| compound | symmetry | system | functional | remark | E_surf [J/m2] |
|---|---|---|---|---|---|
| intermetallic CaSc4Pd5 | P4/mmm | (110) surface plane, 4.7 Å film | HSE06 | doubtful: it includes the strain energy of another functional's geometry | 1.09 |